First-principles data

Formula	Space group	Method	Total magnetic moment per atom [μ_B/atom]
ZnV2MoO9	P4/n	r2SCAN	0.0